compound & symmetry & functional & volume [Å³ per atom] \\
\hline
Au$_5$Cu & P4/mmm & r²SCAN+SOC & 16 \\